* isolated system of one neutral bromine atom and one neutral tellurium atom, lowest electronic state found, classical scattering by the repulsive part of the potential, Br striking Te at rest, by laboratory energy: scalar-relativistic r²SCAN (remark: not checked against measurements) −(1/N)(dE/dx)_n at E = 163 eV 403 eV Å², −(1/N)(dE/dx)_n at E = 488 eV 749 eV Å², −(1/N)(dE/dx)_n at E = 1626 eV 1380 eV Å², −(1/N)(dE/dx)_n at E = 4879 eV 2160 eV Å²
* isolated system of one neutral technetium atom and one neutral tungsten atom, lowest electronic state found, classical scattering by the repulsive part of the potential, W striking Tc at rest, by laboratory energy: scalar-relativistic r²SCAN (remark: not checked against measurements) −(1/N)(dE/dx)_n at E = 288 eV 604 eV Å², −(1/N)(dE/dx)_n at E = 863 eV 1250 eV Å², −(1/N)(dE/dx)_n at E = 2878 eV 2500 eV Å², −(1/N)(dE/dx)_n at E = 8633 eV 4230 eV Å²
* an isolated pair of neutral O and I atoms, lowest electronic state found, classical scattering by the repulsive part of the potential, I striking O at rest, by laboratory energy: scalar-relativistic r²SCAN (remark: not checked against measurements) −(1/N)(dE/dx)_n at E = 893 eV 564 eV Å², −(1/N)(dE/dx)_n at E = 2680 eV 1010 eV Å², −(1/N)(dE/dx)_n at E = 8932 eV 1630 eV Å², −(1/N)(dE/dx)_n at E = 26796 eV 2240 eV Å²
* isolated system of one neutral calcium atom and one neutral iridium atom, lowest electronic state found, classical scattering by the repulsive part of the potential, Ca striking Ir at rest, by laboratory energy: scalar-relativistic r²SCAN (remark: not checked against measurements) −(1/N)(dE/dx)_n at E = 121 eV 141 eV Å², −(1/N)(dE/dx)_n at E = 363 eV 274 eV Å², −(1/N)(dE/dx)_n at E = 1209 eV 518 eV Å², −(1/N)(dE/dx)_n at E = 3626 eV 819 eV Å²
* isolated system of one neutral nickel atom and one neutral iodine atom, lowest electronic state found, classical scattering by the repulsive part of the potential, Ni striking I at rest, by laboratory energy: scalar-relativistic r²SCAN (remark: not checked against measurements) −(1/N)(dE/dx)_n at E = 146 eV 272 eV Å², −(1/N)(dE/dx)_n at E = 439 eV 528 eV Å², −(1/N)(dE/dx)_n at E = 1463 eV 978 eV Å², −(1/N)(dE/dx)_n at E = 4388 eV 1550 eV Å²
* isolated system of one neutral aluminum atom and one neutral xenon atom, lowest electronic state found, classical scattering by the repulsive part of the potential, Xe striking Al at rest, by laboratory energy: scalar-relativistic r²SCAN (remark: not checked against measurements) −(1/N)(dE/dx)_n at E = 587 eV 745 eV Å², −(1/N)(dE/dx)_n at E = 1760 eV 1240 eV Å², −(1/N)(dE/dx)_n at E = 5866 eV 2060 eV Å², −(1/N)(dE/dx)_n at E = 17598 eV 2890 eV Å²
* isolated system of one neutral sodium atom and one neutral aluminum atom, lowest electronic state found, classical scattering by the repulsive part of the potential, Na striking Al at rest, by laboratory energy: scalar-relativistic r²SCAN (remark: not checked against measurements) −(1/N)(dE/dx)_n at E = 185 eV 213 eV Å², −(1/N)(dE/dx)_n at E = 556 eV 361 eV Å², −(1/N)(dE/dx)_n at E = 1852 eV 487 eV Å², −(1/N)(dE/dx)_n at E = 5556 eV 581 eV Å²
* isolated system of one neutral oxygen atom and one neutral thallium atom, lowest electronic state found, classical scattering by the repulsive part of the potential, O striking Tl at rest, by laboratory energy: scalar-relativistic r²SCAN (remark: not checked against measurements) −(1/N)(dE/dx)_n at E = 108 eV 47.1 eV Å², −(1/N)(dE/dx)_n at E = 323 eV 85.7 eV Å², −(1/N)(dE/dx)_n at E = 1078 eV 147 eV Å², −(1/N)(dE/dx)_n at E = 3235 eV 212 eV Å²
* isolated system of one neutral rhodium atom and one neutral lutetium atom, lowest electronic state found, classical scattering by the repulsive part of the potential, Rh striking Lu at rest, by laboratory energy: scalar-relativistic r²SCAN (remark: not checked against measurements) −(1/N)(dE/dx)_n at E = 159 eV 343 eV Å², −(1/N)(dE/dx)_n at E = 476 eV 699 eV Å², −(1/N)(dE/dx)_n at E = 1588 eV 1400 eV Å², −(1/N)(dE/dx)_n at E = 4764 eV 2380 eV Å²
* isolated system of one neutral ruthenium atom and one neutral antimony atom, lowest electronic state found, classical scattering by the repulsive part of the potential, Sb striking Ru at rest, by laboratory energy: scalar-relativistic r²SCAN (remark: not checked against measurements) −(1/N)(dE/dx)_n at E = 220 eV 584 eV Å², −(1/N)(dE/dx)_n at E = 661 eV 1130 eV Å², −(1/N)(dE/dx)_n at E = 2205 eV 2090 eV Å², −(1/N)(dE/dx)_n at E = 6614 eV 3440 eV Å²
* isolated system of one neutral nitrogen atom and one neutral silicon atom, lowest electronic state found, classical scattering by the repulsive part of the potential, Si striking N at rest, by laboratory energy: scalar-relativistic r²SCAN (remark: not checked against measurements; the basis may hold a barely bound electron too tightly) −(1/N)(dE/dx)_n at E = 9015 eV 624 eV Å²
* isolated system of one neutral vanadium atom and one neutral bromine atom, lowest electronic state found, classical scattering by the repulsive part of the potential, V striking Br at rest, by laboratory energy: scalar-relativistic r²SCAN (remark: not checked against measurements) −(1/N)(dE/dx)_n at E = 164 eV 308 eV Å², −(1/N)(dE/dx)_n at E = 491 eV 564 eV Å², −(1/N)(dE/dx)_n at E = 1638 eV 954 eV Å², −(1/N)(dE/dx)_n at E = 4913 eV 1410 eV Å²